DFT results

Compound  Symmetry  Case  Functional  Average volume per atom [Å^3/atom]
tetragonal intermetallic MgHf2Pd3  P4/mmm  -  HISS  17.8
tetragonal intermetallic MgZr2Rh  P4mm  P = 4.5 GPa  LAK  19.6